With rev-vdW-DF2, we obtain for vanadium on Mo's site in free-standing monolayer 2H-MoSe2 a ground-state charge for electron chemical potential at midgap of -1 e.
With rev-vdW-DF2, we obtain for the V_S vacancy in freestanding 1L-MoS$_2$ (2H phase) at biaxial strain ε = +4% (tensile) a ground-state charge for electron chemical potential at midgap of 0.00 e.
Calculations on Se_S defect in a free-standing 2H-WS$_2$ monolayer with rev-vdW-DF2 yield a ground-state charge for electron chemical potential at midgap of 0.00 e.
With dielectric-dependent range-separated hybrid r2SCAN, we obtain for the adsorbed Cl atom on suspended monolayer SnSe with the puckered, black-phosphorus-like structure a ground-state charge for electron chemical potential at midgap of -1 e, a most positive thermodynamically stable charge of 1 e and a lowest stable charge state of -1 e.